crystal	symmetry	system	functional	remark	result
RbAlF₄	P4/mbm, no. 127	-	LDA	doubtful: it includes the strain energy of another functional's geometry	formation energy per atom -3.7 eV per atom
(110)-oriented gamma-TiAl surface	-	slab thickness = 8.0 Å	PBE	-	E_surf 1.7 J/m²
(110)-oriented half-Heusler ScPdSb surface	-	slab thickness = 11.1 Å	HSE06	-	ionisation energy 4.0 eV
InGaSSe	R3m, no. 160	two-dimensional (2D) nanosheet, 1 layer thick	r2SCAN+D3(BJ)	-	calculated energy gap 2.3 eV
MgTaNbO6	P42nm	-	PBE	without LO-TO splitting	ω_max(Γ) 843 cm-1
1T-TiSe2	P-3m1	neutral Ti interstitial, 27-atom cell, Ti-rich	LDA	doubtful: it includes the strain energy of another functional's geometry	E_form -2.2 eV
(110)-oriented Fe₂PtNi surface	Pmmm, no. 47	slab thickness = 4.2 Å	PBEsol	doubtful	average DOS within approximately ±0.2 eV of the Fermi level 1.220 states/eV per atom
GaIn2P2As	Cm	-	MACE-MPA-0 (machine-learned potential)	-	isotropic shear modulus μ (Hill approximation) 28.87 GPa; VRH-averaged elastic modulus E 75.32 GPa; maximum zone-centre vibrational frequency of the computational cell 329.5 cm-1; Poisson's ratio (Hill) 0.304; calculated Vickers hardness (empirical relation) 4.359 GPa; longitudinal sound velocity vl (polycrystalline) 4.666 km s⁻¹
CoPtNi	-	(001) film, about 13 Å thick ({0001} on the underlying hexagonal axes)	PBE	-	work function 5.0 eV
Sn3SiGe4	P-43m	-	r2SCAN	doubtful: so small a gap may close between the k-points	calculated energy gap 0.1 eV
ordered In₀.₅Ga₀.₅Se	-	two-dimensional (2D) nanosheet	PBEsol	-	cell length a 3.865 Å; vertical distance between the top and bottom atoms 5.092 Å
(101̄0)-oriented RbFeCl₃ surface	P6₃/mmc, no. 194	slab thickness = 12.2 Å	LDA	doubtful: it includes the strain energy of another functional's geometry	E_surf 0.2 J/m²
(112̄0)-oriented V₂CO surface	R3̄m, no. 166	slab thickness = 7.3 Å	PBE	-	work function 3.9 eV
Sn₂SiGeO₈	Pmmm, no. 47	-	PBEsol	doubtful: the cell and its end members may not have kept one structure	alloy formation enthalpy from the Pmmm parent compounds SnGeO₄ and SnSiO₄ -2.715 meV per atom
CoNiSi₄	P4/mmm, no. 123	neutral V_Ni, relative to the pure elements, supercell of 24 atoms	RPBE	doubtful: it includes the strain energy of another functional's geometry	E_form 2.2 eV
Ge2BiSbS5	Cm	-	PBEsol	-	formation energy per atom -0.3 eV per atom